Calculated properties

1. MoCrPt14 (P4/mmm): PBEsol+DMFT (remark: doubtful: differences from other cells or methods may come from unequal k-meshes, smearings or other settings) largest lasting moment of a d shell in the paramagnet 3.616 μB, largest instantaneous moment of a d shell 3.824 μB
2. Ti₂PSe₂ (R3̄m), two-dimensional structure, N = 2 layers: HISS density of states within about 0.2 eV of the Fermi level 0.319 states/eV per atom
3. Mn3Ge (I4/mmm), neutral Ge vacancy, 32-atom cell, Mn-rich: optPBE-vdW (remark: doubtful: it includes the strain energy of another functional's geometry) formation energy 2.22 eV
4. In2GaBAs4 (Pmm2), C substituting for As (next to 2 B), 1 in 16: r2SCAN+D4 substitution energy 1.74 eV
5. LuSBr (Pmmn), Cl-on-S substitution, 1 in every 8 substituted: HSE06+D3(BJ) (remark: doubtful: it includes the strain energy of another functional's geometry) substitution energy 1.45 eV
6. NiAgCu2 (R3m): EAM (force field) bulk modulus 117 GPa
7. Hf₂CuGa (Fm3̄m): HSE06 (remark: doubtful: it includes the strain energy of another functional's geometry) formation energy -0.29 eV/atom
8. TaW₂MoN₄(112̄0) surface (P6̄m2), slab thickness = 5.7 Å: AM05 work function 3.66 eV
9. Ag₃Cu(112̄0) surface (P6̄m2), slab thickness = 5.6 Å: PET-OMAD-S (machine-learned potential) surface energy 1.22 J/m2
10. ZrNbSb (Pnma), neutral Sb vacancy, 24-atom cell: optB88-vdW density of states within about 0.4 eV of the Fermi level 0.639 states/eV per atom
11. In₄Ga₃AlSe₈ (P4̄2m), neutral Se vacancy defect (next to 2 Ga), calculated in a cell of 32 atoms: r²SCAN mean outward shift of the defect site's first shell of neighbours -0.249 Å, largest shift of a host atom 0.307 Å
12. Sr2Au (Pnnm), neutral Au vacancy, 24-atom cell: HSE12s density of states within about 0.4 eV of the Fermi level 0.640 states/eV per atom
13. Fe₆Ge₂P(101̄0) surface (P6̄2m), slab thickness = 21.8 Å: HSE06 (remark: doubtful: it includes the strain energy of another functional's geometry) surface energy 1.21 J/m2
14. SrCaSCl2 (P2/m): r2SCAN+D4 hole mass (harmonic mean over directions) 1.181 m_e, highest zone-centre vibration of the computed cell 262.4 cm⁻¹
15. ScNbGe (I4/mmm): PET-MAD-S 1.6 (machine-learned potential) elastic constant C11 123.0 GPa, elastic constant C12 124.6 GPa, elastic constant C13 52.47 GPa, elastic constant C33 198.0 GPa, elastic constant C44 54.49 GPa
16. LaCoBC(100) surface (P4/nmm), slab thickness = 9.3 Å: vdW-DF-cx work function 3.15 eV